Task: estimate the PBEsol result for Pb8Te in I4/mmm, tetragonal.
Answer: formation energy -0.02 eV/atom

Q: What does rMS-RPBEl give for AlGaSSe2 in Cc, monoclinic (remark: doubtful: it includes the strain energy of another functional's geometry)?
A: The formation energy is -0.72 eV/atom.

Task: estimate the SG4 result for Cd4S5SeZn2 in P1, triclinic.
Answer: formation energy -0.60 eV/atom

Task: estimate the vdW-DF result for NTaW in P3m1, trigonal (remark: doubtful: it includes the strain energy of another functional's geometry).
Answer: formation energy -0.39 eV/atom

Task: estimate the PBEsol result for BiSe4Tl5 in C2/m, monoclinic.
Answer: formation energy -0.33 eV/atom

Task: estimate the MS-PBEl result for OZr2 in P-3m1, trigonal (remark: doubtful: it includes the strain energy of another functional's geometry).
Answer: formation energy -1.74 eV/atom

Task: estimate the PET-OMat-S (machine-learned potential) result for AgGaTe2 in P21/c, monoclinic.
Answer: formation energy -0.24 eV/atom
As measured, AgGaTe2 (I-42d) has a formation enthalpy of -119.6 kJ/mol (298 K, EMF).

Task: estimate the PBEsol result for Co2Fe in C2/m, monoclinic.
Answer: formation energy 0.03 eV/atom

Q: What does r2SCAN give for Mg2Zn8Se2TeS7 in Pm?
A: The formation energy is -1.02 eV/atom.

Task: estimate the PET-OMat-S (machine-learned potential) result for Au2CNV4 in P-3m1, trigonal.
Answer: formation energy -0.56 eV/atom

Q: What does optB88-vdW give for Ag4BaMg2Zn in R-3m, rhombohedral (remark: doubtful: it includes the strain energy of another functional's geometry)?
A: The formation energy is -0.21 eV/atom.

Task: estimate the LDA result for CsInP2Zn in C2/m, monoclinic (remark: doubtful: it includes the strain energy of another functional's geometry).
Answer: formation energy -0.33 eV/atom